First-principles data

diffusion Monte Carlo on cohesion (with LDA's fixed nodes, against r²SCAN+rVV10) run on Mg3Se2S (space group P-3m1) finished: ΔE_coh (DMC − DFT) = -0.15 eV per atom
r²SCAN+rVV10 run on zincblende beryllium monosulfide finished: heat of formation = -1.24 eV per atom; vs lab value: formation enthalpy -56 kcal/mol (zincblende, 298.15 K, solution calorimetry)
GGA-PBEsol run on Ti4Cr2Ge5 (space group #72) finished: bulk modulus K = 163 GPa
r2SCAN meta-GGA run on sodium tetrathioarsenate (Na3AsS4) (space group #217), (411) face (remark: may be polar) finished: surface energy = 0.47 J/m^2
r2SCAN meta-GGA run on Sc3MgCo8 (space group R3m), (11-20) surface finished: work function φ = 3.94 eV
r2SCAN meta-GGA run on BaCaSn (space group #62) finished: bulk modulus K = 30 GPa
r2SCAN meta-GGA run on BaPt2P3 (space group P21/c) finished: bulk modulus K = 96 GPa
r²SCAN+rVV10 run on SbTe (space group #164) finished: net magnetic moment μ = 0.00 μB/atom
r2SCAN meta-GGA run on (100) MnSiB surface (space group #11) finished: work function φ = 3.77 eV
AFQMC on cohesion (with the RPA's size correction) run on Ruddlesden-Popper Sr2ZrO4 finished: AFQMC atomization energy per atom = 6.302 eV per atom, correlation share of E_coh = 32 %
r2SCAN meta-GGA run on CaBeSbH (space group #156) finished: bulk modulus K = 56 GPa
r2SCAN meta-GGA run on (010) RbBiO2 surface (space group #15) finished: ionization energy = 3.85 eV
HSE06 with spin-orbit coupling run on K2SnAs2S6 (space group #147) finished: difference between the direct and fundamental band gaps (HSE06+SOC) = 0.30 eV, SOC-induced band gap narrowing (HSE06) = 0.00 eV
r2SCAN meta-GGA run on Hg2ZnS3 (space group #36) finished: first-step mass loss due to S release = 11.4 %
r2SCAN meta-GGA run on ordered BeTe0.75Se0.25 (space group #115) finished: G = 45 GPa, Young's modulus = 110 GPa
r2SCAN meta-GGA run on ordered K1.5Li1.5P (space group #156) finished: volume = 26.0 Å³/atom
r2SCAN meta-GGA run on Cs2P3 (space group Fmmm), (111) surface finished: ionization energy = 2.53 eV
r2SCAN meta-GGA run on (110) La3AlS6 surface (space group #36) finished: surface energy = 0.57 J/m^2
r2SCAN meta-GGA run on Dy3Co6Sn5 (space group Immm) finished: crystal density = 9.21 g/cm3, decomposition energy ΔEd (compound minus competing phases) = 55 meV atom⁻¹, density of states at the Fermi level = 0.61 per eV per atom
r2SCAN meta-GGA run on (102) Zn2VO4 surface (space group #91) (remark: may be polar) finished: surface energy = 1.10 J/m^2
HSE06 hybrid DFT run on Nd2Ti3O8I2 (space group #60) (remark: 4f levels left out) finished: calculated band-gap energy = 2.97 eV
r²SCAN+U+rVV10 run on K6Na2MnW6O24·12H2O (space group #166) finished: bulk modulus K = 40 GPa
r²SCAN+rVV10 run on rock-salt YAs (space group Fm-3m), (100) surface finished: work function φ = 4.01 eV
r2SCAN meta-GGA run on Hf3GeN (space group #63) finished: net magnetic moment μ = 0.00 μB/atom